DFT results

dissociative electron attachment to gas-phase CoCl$_2$(OH) producing CoCl$_2$⁻ and OH | CCSD(T)//ωB97X-D3(BJ) (remark: not checked against measurements) | thermodynamic threshold energy at 0 K: -0.45 eV
Si(100)-(2×1) passivated with one H per dimer atom (two per dimer), etch step (*Si)SiCl3 → *SiCl + SiCl2(g) (SiCl2 leaving; once the site has reacted with 2 HCl), 1.18 nm² surface cell | rev-vdW-DF2//r2SCAN+rVV10 (remark: r2SCAN+rVV10 missed its lab check on barriers) | energy barrier: 1.43 eV | reverse activation energy from the adsorbed products: 0.20 eV | E$_a$,overall (largest rise from any state to a later one, incl. desorption): 1.60 eV
a Si dangling bond (backed by three Si) near the interface of Si2N2O on Si(001), 1.0 Å into the Si from interface 2, total charge 0, reaction: Si-H + H2O → Si-OH + H2 | r2SCAN+rVV10 (remark: one path at one site in one model; the bonds that change differ from those named; not checked against measurements) | forward reaction barrier: 1.27 eV | reverse reaction barrier: 1.21 eV | reaction energy (negative = exothermic): 0.06 eV
gaseous InO2, name: indium dioxide | ωB97X-D3(BJ) | shortest In–O bond length (central atom to ligand): 1.817 Å | longest In–O distance from the central atom to a ligand: 1.960 Å | O-In-O bond angle: 180 deg
cyclo-CH$_2$CH$_2$CH$_2$CH$_2$CH$_2$CH adsorption structure on Mo(321) | rev-vdW-DF2 | q$_{Bader}$(ads): -0.42 e | ΔΦ$_{ads}$ at an area of 1.11 nm² per adsorbate: -0.62 eV | highest-frequency harmonic mode of the adsorbate: 2971 cm^-1
CHCCHCHC* decomposition to CCHCHC* + CH* on an Al-terminated γ-TiAl(110) slab | RPBE//rev-vdW-DF2 (remark: not checked against measurements) | reaction energy for separately adsorbed reactants and products: -0.43 eV
unsupported ultrathin film of alpha-phase Al$_2$O$_3$ (corundum, R-3c) consisting of 6 cation layers parallel to (11-20), orientation given for a 4.8 × 4.8 × 13.0 Å bulk cell, each surface carrying 4 adsorbed H$_2$O per 36 Å² | r2SCAN+rVV10 (remark: not checked against measurements; some molecules are loosely bound and turn easily; sensitive to the arrangement of H) | effective coordination number CN_eff for cation plane 1, starting from the termination with the higher vacuum level: 5.8 | effective coordination number CN_eff for cation plane 2, starting from the termination with the higher vacuum level: 5.8 | effective coordination number CN_eff for cation plane 3, starting from the termination with the higher vacuum level: 5.8 | effective coordination number CN_eff for cation plane 4, starting from the termination with the higher vacuum level: 5.8 | effective coordination number CN_eff for cation plane 5, starting from the termination with the higher vacuum level: 5.8 | effective coordination number CN_eff for cation plane 6, starting from the termination with the higher vacuum level: 5.8
neutral C atom interacting with a neutral W atom in vacuum, lowest state found, head-on (180° c.m. scattering), c.m. energies | scalar-relativistic ωB97M-V (remark: not checked against measurements) | closest-approach distance at 300 eV: 0.639 Å | closest-approach distance at 1000 eV: 0.4388 Å | closest-approach distance at 3000 eV: 0.2916 Å
amorphous SiO2 with 4.1 OH per nm², carrying the product of O-H* + Ru(EtCp)(dmpd) → O-Ru(EtCp)* + Hdmpd, H2 adsorbed, 1.45 nm² cell, gas at 10 Pa | transition-state theory on rev-vdW-DF2//r2SCAN+rVV10 (remark: not checked against measurements; one patch of a glass that a learned potential made; the precursor's own reaction is doubtful; the slab has a lower form) | log10 θ$_{eq}$ of the intact molecule at 250 °C, neglecting reactions: -7.7
[Co(C$_3$H$_3$N$_2$)(H$_2$O)$_5$]²⁺(aq), octahedral, quintet, ligand bound by 1 ring N; ligand, in any protonation state: imidazole | ωB97M-V/SMD//B3LYP-D4 with no outer waters (remark: a ligand is largely a radical, so the oxidation state is only formal) | highest occupied orbital eigenvalue ε$_H$: -9.936 eV | LUMO level (possibly a diffuse orbital): -2.427 eV | continuum solvation energy: -889.7 kJ/mol | dipole moment about the center of mass: 11.37 D
amorphous In-Ga-Zn-O (In:Ga:Zn = 2:1:1), H atom (neighbours Zn at 1.68 Å (which has 3 O), Ga at 1.70 Å (4 O); nearest O at 2.44 and 2.52 Å; H at 1.94 Å) at an O vacancy holding two H (charge +1; as two H on metals; the missing O was bonded to 1 In, 1 Ga and 1 Zn; nearest metals Zn at 1.7 Å, Ga at 2.0 Å, In at 2.3 Å, Ga at 2.8 Å and Zn at 3.6 Å) | DFT (r2SCAN) (remark: a learned potential made the glass; the structure isn't a minimum in HSE06; this form is never the stable one in HSE06) | isotropic hyperfine coupling a$_{iso}$(¹H): 385 MHz | principal hyperfine parameter A$_{ii}$ of ¹H (smallest in magnitude): 381 MHz | principal value of A(¹H) with the second-largest magnitude: 383 MHz | A$_{max}$(¹H) (hyperfine principal value of largest magnitude): 393 MHz
N on O's site in amorphous In-Zn oxide (In:Zn = 5:1), at an O site originally bonded to Zn at 1.97 Å, Zn at 2.01 Å, In at 2.16 Å, In at 2.18 Å, Fermi level at the conduction band minimum, against ½N2 and ½O2 | hybrid DFT (HSE06) (remark: a learned potential made the glass; not checked against measurements, and a related check on crystals missed; one site in one model) | energy required to form the defect in charge state +1: 5.02 eV | energy required to form the defect in charge state -1: 4.39 eV
gaseous PbMe2, name: dimethyllead | binary-encounter-Bethe (BEB) theory on Hartree-Fock orbitals with an ωB97M-V threshold (remark: not checked against measurements; too low, as an outer core shell is left out) | total ionisation cross section σ$_{ion}$ for 8 eV electrons: 0.00240 Å² | total ionisation cross section σ$_{ion}$ for 10 eV electrons: 0.710 Å² | total ionisation cross section σ$_{ion}$ for 12 eV electrons: 1.64 Å² | total ionisation cross section σ$_{ion}$ for 15 eV electrons: 2.89 Å² | total ionisation cross section σ$_{ion}$ for 20 eV electrons: 5.51 Å² | total ionisation cross section σ$_{ion}$ for 30 eV electrons: 8.72 Å²
Rh adatom on Ta(110) | DFT-PBEsol (remark: the same calculation in r2SCAN+rVV10 missed its lab check on barriers) | E$_d$ (hopping, easiest direction): 0.628 eV
gas-phase dipolar dissociation e⁻ + OsO → Os⁺ + O⁻ + e⁻ | CCSD(T)//ωB97X-D3(BJ) (remark: not checked against measurements; some of this molecule's thresholds have a large triples correction; a ground state's spin is unsure; lacks the spin-orbit correction) | thermodynamic threshold energy at 0 K: 11.90 eV
interstitial H in a-InGaZnO$_4$ cooled at a rate of 3 K ps⁻¹, 168-atom supercell, sample 3 | r2SCAN + transition-state theory (remark: a learned potential made the glass; the activation energy is too high, to judge by measurements) | log10 of the defect diffusion coefficient in cm²/s for charge state +1 at 100 °C: -16.0 | log10 of the defect diffusion coefficient in cm²/s for charge state +1 at 200 °C: -13.1 | log10 of the defect diffusion coefficient in cm²/s for charge state +1 at 300 °C: -11.2 | log10 of the defect diffusion coefficient in cm²/s for charge state +1 at 400 °C: -9.9
NH$_2$NH on Ru(0001) in the presence of preadsorbed Cp (1.9 × 10¹⁴ cm⁻²), surface cell area 1.59 nm² | rev-vdW-DF2 | minimum adsorbate–surface N–Ru distance: 2.14 Å | N–H bond length in the adsorbate: 1.03 Å | N-N bond length of the adsorbed species: 1.45 Å
manganese at the coincidence-lattice interface between Cu(111) and the N-terminated (000-1) face of wurtzite-structure AlN, area per solute 0.72 nm², supercell with 13:9 surface cells, rotation angle 13.9°, in-plane strains in AlN of -2.2% and -2.2% | RPBE (remark: not checked against measurements; an idealized interface, with no sites tried inside the AlN) | impurity segregation energy from substitutional solution in bulk copper, energetically most favourable site (negative if bound): -0.77 eV
monoclinic ZrO$_2$, Os$_{Zr}$ center, spin-polarized, total moment 0 μB at charge state -2 and 1 μB at charge state -3, not the lowest-energy structure but a metastable one at charge state -2 | hybrid DFT (HSE06) (remark: a lower electronic state was found; one charge is never the lowest (negative U); such energies were too low in their lab check) | photon energy of vertical emission on electron capture at charge -2, if radiative: 0.71 eV | vertical optical ionization energy, electron to the conduction band, initial charge state -3: 2.54 eV
gaseous WCl5(NMe3) | PBE0-D3(BJ) | electric dipole moment: 5.76 D | energy of the highest-lying occupied molecular orbital: -6.51 eV | computed energy difference between the LUMO and the HOMO: 2.36 eV | vibrational zero-point energy: 345.1 kJ/mol | S° at T = 298 K: 523 J/(mol K) | strongest IR band position (harmonic): 370 cm^-1
Y on Te's site in free-standing monolayer 2H-MoTe2 | hybrid DFT (HSE06) (remark: such values missed their lab check) | (+1/0) CTL above the VBM: 0.39 eV | (+1/0) CTL below the CBM: 1.18 eV | ε(+1/0) vs. vacuum: -4.83 eV | (0/−1) CTL above the VBM: 1.11 eV | (0/−1) CTL below the CBM: 0.46 eV | ε(0/-1) vs. vacuum: -4.10 eV
bixbyite Dy$_2$O$_3$, B$_{i}$ center | G0W0@r2SCAN + r2SCAN relaxation energies (remark: a lower state may be missing; the host's gap may be too narrow; not converged with the cell's size; not checked against measurements; 4f levels left out) | (+1/0) CTL above the VBM: 4.82 eV | (0/−1) CTL above the VBM: 5.09 eV
free-standing 2H-WSe$_2$ monolayer with an adsorbed Pd atom | r2SCAN+rVV10 (remark: not checked against measurements) | binding energy of the free neutral atom to the sheet (positive if bound): 2.26 eV
polar orthorhombic (Pca21) Hf$_{0.5}$Zr$_{0.5}$O$_2$ with Si on 6.25% of the cation sites, (001) film, -2% biaxial strain, Hf$_{15}$Zr$_{15}$Si$_2$O$_{64}$ SQS cell, homogeneous polarization switching via the tetragonal phase | r2SCAN+rVV10 | volume per cation site (TS): 32.56 Å3 | computed band gap (at the transition state): 4.75 eV
Y5Ge4 (space group Cmce), r2SCAN structure, axes b < c < a | LAK + Boltzmann transport with a constant mean free path (remark: not checked against measurements) | transverse Lorentz-force magnetoresistance Δρ/ρ (mean over three axes, B × MFP = 100 T nm): 1.3 % | transverse Lorentz-force magnetoresistance Δρ/ρ (mean over three axes, B × MFP = 1000 T nm): 45 % | longitudinal orbital MR (three-axis average, field × mean free path = 100 T nm): 0.91 % | longitudinal orbital MR (three-axis average, field × mean free path = 1000 T nm): 23 %
Cu(hfac)2 adsorbed on Al-terminated θ-CuAl2(001) precovered with 1.1 hfac per nm², 1.83 nm² cell, hfac: hexafluoroacetylacetonate | RPBE//rev-vdW-DF2 (remark: the same calculation in rev-vdW-DF2 missed its lab check on clean surfaces; the surface itself rearranges; the layer rearranges into a higher form than its reference, and a lower one may exist) | adsorption energy (negative values indicate binding): -1.68 eV
C2/m β-Ga$_2$O$_3$ as a free-standing (001) film of 6 cation layers, Miller indices referred to a 12.2 × 3.0 × 5.8 Å cell, under +2% biaxial strain, clean surfaces | one-shot HSE06 on r2SCAN+rVV10 orbitals and geometries (remark: this method missed its lab check; the k-mesh can miss a band edge) | ionization energy from the bulk VBM averaged over both surfaces: 10.12 eV
5-layer stack of MoS2 in AbA BcB CaC BcB AbA stacking, stacking listed bottom to top, anions in uppercase | DFT (LDA) (remark: not checked against measurements) | interlayer distance between the facing atomic planes of layers 1 and 2 from the bottom: 2.889 Å | interlayer distance between the facing atomic planes of layers 2 and 3 from the bottom: 2.898 Å | interlayer distance between the facing atomic planes of layers 3 and 4 from the bottom: 2.898 Å | interlayer distance between the facing atomic planes of layers 4 and 5 from the bottom: 2.889 Å
YAG (Y3Al5O12) (space group Ia-3d), interstitial B | DD-RSH-CAM | shortest B–O separation, defect charge +3: 1.45 Å | shortest B–O separation, defect charge +1: 1.35 Å | shortest B–O separation, defect charge 0: 1.39 Å | shortest B–O separation, defect charge -1: 1.34 Å
Y,Si-codoped polar orthorhombic (Pca2_1) HfO$_2$ with Y on 12.5% and Si on 6.25% of the cation sites and compensating vacancies on 3.12% of the O sites, relaxed lattice parameters and positions (zero stress), one Hf$_{26}$Y$_4$Si$_2$O$_{62}$ SQS, no configurational averaging | DFT (LDA) (remark: not checked against measurements) | isotropic aggregate bulk modulus, (K$_V$ + K$_R$)/2: 172 GPa | shear modulus (Voigt–Reuss–Hill average): 86 GPa
bare TiN(100), surface Ti atom (bonded to 5 N, and to O of the adsorbate; 0.1 Å above the adsorbate-free surface's top heavy atom; one of 2 alike) beside intact adsorbed O3, coverage 0.86 per nm² | RPBE ΔSCF on r2SCAN+rVV10 geometries (remark: its lab check passed, but had no case like this; at best metastable, as a reacted form is lower) | titanium 2p3/2 core-electron binding energy shift (ΔCEBE) from the same level in the substrate: 0.41 eV
SiH4 adsorbed on bare Rh(111), coverage 1.01 per nm², reacted: split into SiH (on Rh) and 3 × H (on Rh), 3 Si-H bonds opened | vdW-DF2 (remark: the same calculation in r2SCAN+rVV10 missed its lab check) | reactive adsorption energy from the gas (negative if exothermic): -1.84 eV